DFT results

We ran r2SCAN+rVV10 on a (001) slab in vacuum with 6 cation layers cleaved from bulk α-PbO2-type TiO2 (space group Pbcn) (indexed on a 4.5 × 5.5 × 4.9 Å cell, 2×1 cell, with 5 H2O taken up on each face per 50 Å² cell) (remark: not checked against measurements; some molecules are loosely bound and turn easily; sensitive to the arrangement of H; the k-mesh can miss a band edge) and found that its electron affinity E_vac − EC (bulk EC, avg. of both faces) is 3.63 eV.

When a free-standing (100) slab of nonpolar orthorhombic (Pbcn) Hf0.5Zr0.5O2 with 6 cation layers (indexed on a 4.9 × 5.7 × 5.2 Å cell, Hf and Zr in alternate planes, with 1 HF taken up on each face per 30 Å² cell) is calculated with HSE06 on r2SCAN+rVV10 geometries (remark: not checked against measurements; sensitive to the arrangement of H; the k-mesh can miss a band edge), the electron affinity E_vac − EC (bulk EC, avg. of both faces) is 2.75 eV.

When a substrate-free HfO2 film with a thickness of 8 cation layers, cut parallel to the (011) plane of the polar Pca21 crystal (polar axis c, with 1 × (3 O replaced by 2 N) on each face per 37 Å² cell) is calculated with HSE06 on r2SCAN+rVV10 geometries (remark: not checked against measurements; the k-mesh can miss a band edge), the electron affinity of the positive polar surface is 1.78 eV and the EA of the negatively polarized surface is 2.53 eV.